Compound & Symmetry & Case & Theory & Remark & Mean outward shift of the defect site's first shell of neighbours [Å] & Largest shift of a host atom [Å] \\
\hline
monoclinic SiGe & C2/c & neutral germanium vacancy, 32-atom cell & PBEsol & - & -0.283 & 0.399 \\
trigonal MoTaSSe$_3$ & P3m1 & neutral selenium antisite on the sulfur site, 24-atom cell & PBE+D3(BJ) & - & 0.029 & 0.029 \\
tetragonal Ti$_2$ZrHfO$_8$ & I$\bar{4}$ & neutral titanium vacancy (site 1 of 2), 24-atom cell & PBE & - & 0.189 & 0.290 \\
2H-CuInO2 & P63/mmc & neutral Cu vacancy, 32-atom cell & PBEsol & - & 0.080 & 0.162 \\
chalcopyrite lithium indium telluride & - & neutral indium vacancy, 32-atom cell & PBEsol & - & -0.509 & 2.561 \\
orthorhombic zirconium diarsenide & Pnma & neutral arsenic vacancy (8-fold site), 24-atom cell & LDA & - & -0.066 & 0.198 \\
tetragonal In$_2$PAs & P$\bar{4}$m2 & neutral arsenic vacancy, 32-atom cell & PBEsol & - & -0.347 & 0.469 \\
cubic MnHgO$_3$ & Pm$\bar{3}$m & neutral manganese vacancy, 40-atom cell & PBE & - & 0.127 & 0.184 \\
InGa2AlP4 & P-4m2 & neutral In-on-Ga antisite, 32-atom cell & PBEsol & - & 0.133 & 0.135 \\
monoclinic MgCaO$_4$ & P2$_1$/c & neutral calcium antisite on the magnesium site, 24-atom cell & PBEsol & - & 0.158 & 0.173 \\
Mo3ReS8 & Pmm2 & neutral Mo vacancy (site 3 of 3), 24-atom cell & r2SCAN+D3(BJ) & - & -0.002 & 0.067 \\
VPtSi & F-43m & neutral Si vacancy, 24-atom cell & r2SCAN & doubtful & 0.003 & 0.059 \\
monoclinic GaMo$_4$Se$_4$S$_4$ & Cm & neutral molybdenum vacancy (next to 3 Mo, 3 S and 3 Se), 26-atom cell & PBEsol & - & -0.051 & 0.263 \\
tetragonal GaAlN$_2$ & P$\bar{4}$m2 & neutral nitrogen vacancy (next to 2 Al and 2 Ga), 32-atom cell & r2SCAN & - & -0.030 & 0.070 \\
HfTa3C4 & Pm-3m & neutral C vacancy (next to 2 Hf and 4 Ta), 32-atom cell & r2SCAN & - & 0.097 & 0.126 \\
hexagonal NbTaN$_2$ & P$\bar{6}$m2 & neutral niobium antisite on the tantalum site, 36-atom cell & PBEsol & - & 0.010 & 0.011 \\
orthorhombic WMo$_3$S$_8$ & Imm2 & neutral sulfur vacancy (site 4 of 4), 24-atom cell & r2SCAN+D3(BJ) & - & -0.036 & 0.046 \\
Mg3ZnS4 & Pm-3m & neutral S vacancy (next to 6 Mg), 32-atom cell & PBE & - & 0.020 & 0.028 \\
C15 HfZn2 & Fd-3m & neutral Zn-on-Hf antisite, 24-atom cell & r2SCAN & - & 0.003 & 0.129 \\
hexagonal W$_3$NbS$_8$ & P$\bar{6}$m2 & neutral sulfur vacancy (site 2 of 4), 36-atom cell & PBE+D3(BJ) & - & -0.027 & 0.028 \\
monoclinic VHfS$_4$ & C2/m & neutral hafnium antisite on the vanadium site, 36-atom cell & PBE+D3(BJ) & - & 0.116 & 0.129 \\
GeSi2C2Sn & P3m1 & neutral Si-on-Sn antisite (site 2 of 2), 36-atom cell & r2SCAN & - & -0.225 & 0.239 \\
soda niter (sodium nitrate) & - & neutral nitrogen vacancy, 30-atom cell & r2SCAN & - & -0.360 & 1.030 \\
triclinic Cd$_8$Se$_7$Te & P1 & neutral cadmium vacancy (site 7 of 8), 32-atom cell & PBE & - & -0.134 & 0.217 \\